Computed values

crystal, space group, case, theory, remark, result
Pt, "Fm-3m, No. 225", "suspended 1.01 nm diameter [100]-oriented nanowire, 21 atoms in one repeat length", PBEsol, this method missed its lab check on elements' work functions, Φ 5.33 eV
B2CLaNi2, "I4/mmm, No. 139", relaxed using the r2SCAN functional, r2SCAN + SOC + Boltzmann transport with a constant mean free path, the same calculation in r2SCAN missed its lab check; a component's sign depends on the scattering that is assumed, "ordinary Hall coefficient R0 at 295 K in a weak field parallel to a (negative for electron-like carriers) -1.20 ×10⁻¹⁰ m³/C; normal Hall coefficient at 295 K in a weak magnetic field parallel to c (negative for n-type conduction) 0.070 ×10⁻¹⁰ m³/C; ordinary Hall effect (OHE) coefficient averaged over orientations at 295 K (weak field, negative for electrons) -0.774 ×10⁻¹⁰ m³/C"